Computed values

Ti₃Si₄C₇ [R3m] was studied in RS-DDH+SOC, where its calculated min. direct gap equals 1.748 eV.
CSi₉ [I4̄] was studied in GLLB-SC, where its calculated min. direct gap equals 1.693 eV.
Sr₃Se₂Te [P3̄m1] was studied in GLLB-SC, where its calculated min. direct gap equals 4.197 eV.
Rb₂CsIrO₆ [Fm3̄m] was studied in PBEsol, where its calculated min. direct gap equals 0.465 eV.
Within Hartree-Fock, MgCdZn₃S₅ [R3m] ((0001)-plane biaxial strain: -1%) is found to have a calculated min. direct gap of 9.451 eV.
TiRhP [F4̄3m] was studied in r2SCAN, where its calculated min. direct gap equals 2.172 eV.
InAl3SbAs3 [P3m1] (+3% biaxial strain in the (10-10) plane, other dimensions held) was studied in LDA (remark: doubtful: the gap is so narrow that the bands may be crossed or inverted), where its calculated min. direct gap equals 0.065 eV.
Mg₃CdS₄ [Cmmm] was studied in GW (G0W0 from PBEsol), where its calculated min. direct gap equals 2.807 eV.